compound	system	theory	remark	total ionization cross section at an incident electron energy of 10 eV [Å²]	total ionization cross section at an incident electron energy of 12 eV [Å²]	total ionization cross section at an incident electron energy of 15 eV [Å²]	total ionization cross section at an incident electron energy of 20 eV [Å²]	total ionization cross section at an incident electron energy of 30 eV [Å²]	total ionization cross section at an incident electron energy of 50 eV [Å²]
gaseous MoBr(CO)2	name: bromodicarbonylmolybdenum	binary-encounter-Bethe (BEB) theory on Hartree-Fock orbitals with an ωB97M-V threshold	not checked against measurements; Hartree-Fock's electronic state may differ from DFT's; a ground state's spin is unsure	0.152	0.855	2.62	5.28	9.37	12.7
gaseous MoCl2Br2	name: dibromodichloromolybdenum	binary-encounter-Bethe (BEB) theory on Hartree-Fock orbitals with an ωB97M-V threshold	not checked against measurements; Hartree-Fock's electronic state may differ from DFT's	0.179	0.539	2.42	6.90	12.5	16.7
gaseous VEtCl3	name: trichloro(ethyl)vanadium	binary-encounter-Bethe (BEB) theory on Hartree-Fock orbitals with an ωB97M-V threshold	not checked against measurements; Hartree-Fock's electronic state may differ from DFT's	0.179	0.526	2.14	6.14	11.7	16.4
gaseous SiCl2(OMe)	name: dichloro(methoxo)silicon	binary-encounter-Bethe (BEB) theory on Hartree-Fock orbitals with an ωB97M-V threshold	not checked against measurements	0.173	0.398	1.41	4.18	8.35	11.9
gaseous SnH3(iPr)	name: trihydrido(isopropyl)tin	binary-encounter-Bethe (BEB) theory on Hartree-Fock orbitals with an ωB97M-V threshold	not checked against measurements	0.0841	0.458	1.97	5.16	9.60	12.8
gaseous GaCl(OH2)	name: aquachlorogallium	binary-encounter-Bethe (BEB) theory on Hartree-Fock orbitals with an ωB97M-V threshold	not checked against measurements	0.118	0.570	1.80	3.77	6.33	8.36
gaseous GeH2I2	name: diiodogermane	binary-encounter-Bethe (BEB) theory on Hartree-Fock orbitals with an ωB97M-V threshold	not checked against measurements	0.120	1.42	4.13	7.93	12.2	14.4
gaseous OsH4	name: osmium tetrahydride	binary-encounter-Bethe (BEB) theory on Hartree-Fock orbitals with an ωB97M-V threshold	not checked against measurements; Hartree-Fock's electronic state may differ from DFT's	0.189	0.667	1.70	3.82	6.34	7.99
gaseous InMe3(NMe3)	name: trimethyl(trimethylamine)indium	binary-encounter-Bethe (BEB) theory on Hartree-Fock orbitals with an ωB97M-V threshold	not checked against measurements	0.645	1.54	3.43	8.50	16.0	22.4
gaseous CuCl(SMe2)	name: chloro(dimethyl sulfide)copper	binary-encounter-Bethe (BEB) theory on Hartree-Fock orbitals with an ωB97M-V threshold	not checked against measurements; its ionization threshold is unsure; Hartree-Fock's electronic state may differ from DFT's	0.329	1.13	2.53	5.25	9.54	13.5
gaseous BMe3(NCMe)	name: (acetonitrile)trimethylboron	binary-encounter-Bethe (BEB) theory on Hartree-Fock orbitals with an ωB97M-V threshold	not checked against measurements	0.229	0.876	2.52	6.43	12.2	16.9
gaseous InCl(OEt)	name: chloro(ethoxo)indium	binary-encounter-Bethe (BEB) theory on Hartree-Fock orbitals with an ωB97M-V threshold	not checked against measurements	0.153	0.422	1.82	4.75	8.86	12.6
gaseous SeCl(NCO)	name: chloro(isocyanato)selenium	binary-encounter-Bethe (BEB) theory on Hartree-Fock orbitals with an ωB97M-V threshold	not checked against measurements	0.150	0.519	1.37	3.49	6.79	9.69
gaseous CClI	name: chloroiodomethylene	binary-encounter-Bethe (BEB) theory on Hartree-Fock orbitals with an ωB97M-V threshold	not checked against measurements	0.134	0.848	2.23	4.67	7.66	9.73
gaseous MoMeCl3	name: trichloro(methyl)molybdenum	binary-encounter-Bethe (BEB) theory on Hartree-Fock orbitals with an ωB97M-V threshold	not checked against measurements; Hartree-Fock's electronic state may differ from DFT's	0.191	0.495	1.83	5.78	11.0	15.3
gaseous P(NH2)3	name: triaminophosphine	binary-encounter-Bethe (BEB) theory on Hartree-Fock orbitals with an ωB97M-V threshold	not checked against measurements	0.338	0.888	2.04	4.15	7.47	10.3